DFT results

[r2SCAN+rVV10] trigonal SnVCl6 (P-31c, #163), 119Sn Mössbauer spectrum: isomer shift against CaSnO3 or SnO2 (Sn) = 1.13 mm/s, quadrupole splitting (Sn) = -0.10 mm/s, field gradient Vzz (Sn) = 1.25 ×10²¹ V/m², field gradient's asymmetry (Sn) = 0.15
[r2SCAN] Hf3Fe8Sn (R3m), 119Sn Mössbauer spectrum: isomer shift against CaSnO3 or SnO2 (Sn) = 1.38 mm/s, quadrupole splitting (Sn) = 0.01 mm/s
[r2SCAN] BaPd2InSn (P4/nmm), 119Sn Mössbauer spectrum: isomer shift against CaSnO3 or SnO2 (Sn) = 2.02 mm/s, quadrupole splitting (Sn) = 0.92 mm/s, field gradient Vzz (Sn) = -11.2 ×10²¹ V/m², field gradient's asymmetry (Sn) = 0.00
[r2SCAN] Ca2Rh2Ga3Sn (Cm), 119Sn Mössbauer spectrum: isomer shift against CaSnO3 or SnO2 (Sn) = 1.81 mm/s, quadrupole splitting (Sn) = -1.05 mm/s, field gradient Vzz (Sn) = 12.6 ×10²¹ V/m², field gradient's asymmetry (Sn) = 0.00